First-principles data

Formula  Symmetry  System  Functional  Remark  Result
C₂₄H₁₈N₆  P1̄  -  HSE06+D3(BJ)  -  computed lowest direct band-gap energy E_dir 0.525 eV
FeLaSi  P4/nmm  (100)-plane biaxial strain: +3%  optB88-vdW  -  computed E_gap 0.00 eV
Fe₂Pd₃  Cmcm  ↑↑ spin arrangement  PBEsol  -  net magnetization 1.37 μ_B/atom
Al₃Ca₂MgPt₄  P4̄m2  -  HSE06  doubtful: it includes the strain energy of another functional's geometry  ΔH_f -1.07 eV/atom